Calculated properties

Mg4Ir2InSi [P-6m2] by r²SCAN => density of states at the Fermi level 0.59 per eV per atom
Rb3Pu3SnSe8 [R-3m] by r²SCAN+rVV10 => density of states at the Fermi level 0.55 per eV per atom
ScTiSi [P-62m] by r²SCAN => density of states at the Fermi level 0.74 per eV per atom
Ba5Au3 [C2/m] by r²SCAN => density of states at the Fermi level 0.90 per eV per atom
Rh5Ir [C2/m] by r²SCAN => density of states at the Fermi level 1.16 per eV per atom
Y2Pt6CuB [R-3m] by r²SCAN => density of states at the Fermi level 0.39 per eV per atom
Ta5Mo [P2/m] by r²SCAN => density of states at the Fermi level 1.00 per eV per atom
ordered Hg0.8Cd0.2Te0.2Se0.8 [I-4m2] by r²SCAN+rVV10 => density of states at the Fermi level 0.006 per eV per atom
HfPdAuZn [F-43m] by r²SCAN => density of states at the Fermi level 0.49 per eV per atom
Y2Zn3Ga4Al [P-4m2] by r²SCAN => density of states at the Fermi level 0.26 per eV per atom
Mo3As7 [Im-3m] by r²SCAN => density of states at the Fermi level 0.56 per eV per atom
K2BaZn3F12 [R-3m] by r²SCAN => density of states at the Fermi level 0.20 per eV per atom